DFT results

crystal	space group	case	functional	remark	result
cubic Hg$_{3}$CaF$_{8}$	Pm$\bar{3}$m	-	DFT-HSE06	-	calculated energy gap 3.47 eV
rhombohedral Zn$_{2}$Cd$_{2}$S$_{3}$Te	R3m	under biaxial strain of -3% in the (0001) plane, other dimensions fixed	AM05	-	calculated energy gap 0.00 eV
hexagonal Ni$_{6}$GeSi$_{2}$	P$\bar{6}$2m	-	DFT-PBEsol	-	average DOS within approximately ±0.2 eV of the Fermi level 0.372 states/eV per atom; polycrystalline shear modulus in the Voigt-Reuss-Hill approximation 73.89 GPa; isotropic Young's modulus in the Voigt–Reuss–Hill (VRH) scheme 198.2 GPa; C$_{11}$ 342.1 GPa; C$_{12}$ 172.2 GPa; C$_{13}$ 180.4 GPa
trigonal MnCd$_{2}$Cl$_{6}$	P$\bar{3}$1m	-	DSH	-	net magnetic moment μ 0.56 μ_B/atom
tetragonal NaCdPO$_{4}$ (sodium cadmium phosphate)	I$\bar{4}$	under biaxial strain of +3% in the (100) plane, other dimensions fixed	DFT-HSE06	-	calculated E$_{g}$ (direct) 5.179 eV
monoclinic CoAl$_{3}$Ca$_{4}$O$_{10}$	C2	-	DFT-HSE06	doubtful: it includes the strain energy of another functional's geometry	mixing enthalpy with respect to Ima2 Ca$_{2}$Al$_{2}$O$_{5}$ and Ima2 Ca$_{2}$Co$_{2}$O$_{5}$ 2.673 meV/atom
cubic YGd$_{3}$O	Pm$\bar{3}$m	under 0.5 GPa pressure	PET-OMat-S (machine-learned potential)	without LO-TO splitting	top zone-centre optical mode 266 cm^-1
tetragonal AgTi$_{2}$	I4/mmm	-0.5% uniaxial strain parallel to [001]	SevenNet-l3i5 (machine-learned potential)	-	lowest ω$_{opt}$(Γ) (< 0 if imaginary) 106.9 cm^-1